When BaSiF6 (10-10) (R-3m) on AlF3 (01-12) (R-3c) is calculated with r²SCAN+rVV10, the work of separation per unit area is 0.696 J m⁻², the closest atomic contact across the interface is 1.86 Å and the dipole-induced potential shift at the interface is -1.88 eV.

When P4/nmm BiOBr(001) on P42/nmc HgI2(001) is calculated with r²SCAN+rVV10, the work of separation per unit area is 0.166 J m⁻², the closest atomic contact across the interface is 3.71 Å and the dipole-induced potential shift at the interface is 0.153 eV.

We ran r²SCAN+rVV10 on TiAl (001) (P4/mmm) on Li3Sb (111) (Fm-3m), fit 3 (remark: this method failed a lab check: work of separation) and found that its work of separation per unit area is 1.55 J m⁻².

When Ni3C (10-14) (R-3c) on Li3Sb (110) (Fm-3m) is calculated with r²SCAN+rVV10 (remark: this method failed a lab check: work of separation), the work of separation per unit area is 2.20 J m⁻².

We ran r²SCAN+rVV10 on LaSe (100) (Fm-3m) on MoP (10-11) (P-6m2) and found that its work of separation per unit area is 2.42 J m⁻², its closest atomic contact across the interface is 2.70 Å and its contact potential difference Φ(LaSe) − Φ(MoP) is -2.08 eV.

When Cs (110) (Im-3m) on ZrB2 (10-11) (P6/mmm) is calculated with r²SCAN+rVV10, the work of separation per unit area is 0.841 J m⁻², the closest atomic contact across the interface is 3.23 Å and the contact potential difference Φ(Cs) − Φ(ZrB2) is -2.00 eV.

We ran r²SCAN+rVV10 on TiAlN2 (001) (P4/mmm) [rock salt (100)] on KMgF3 (100) (Pm-3m), fit 2 (remark: this method failed a lab check: work of separation) and found that its work of separation per unit area is 1.53 J m⁻².

We ran r²SCAN+rVV10 on KF (100) (Fm-3m) on RbNdO2 (0001) (R-3m), fit 2 and found that its work of separation per unit area is 0.178 J m⁻², its closest atomic contact across the interface is 2.88 Å and its dipole-induced potential shift at the interface is 0.255 eV.

When TaO2 (100) (P42/mnm) on LaRhO3 (110) (Pnma) is calculated with r²SCAN+rVV10 (remark: this method failed a lab check: work of separation), the work of separation per unit area is 2.39 J m⁻².

When BaF2 (110) (Fm-3m) on Ta3N5 (001) (Cmcm) is calculated with r²SCAN+rVV10, the work of separation per unit area is 1.07 J m⁻², the closest atomic contact across the interface is 2.05 Å and the dipole-induced potential shift at the interface is -2.28 eV.

We ran r²SCAN+rVV10 on MgBr2 (0001) (P-3m1) on BiOI (001) (P4/nmm) and found that its work of separation per unit area is 0.171 J m⁻², its closest atomic contact across the interface is 3.81 Å and its dipole-induced potential shift at the interface is -0.0423 eV.

We ran r²SCAN+rVV10 on Ta(110) on Ta2C(01−11) (anti-CdI2 structure) and found that its interface separation energy is 4.52 J m⁻², its adhesion energy Wad (capped at twice the metal's surface energy) is 4.52 J m⁻², its equilibrium contact angle is 54.6 ° and its interfacial distance is 2.13 Å.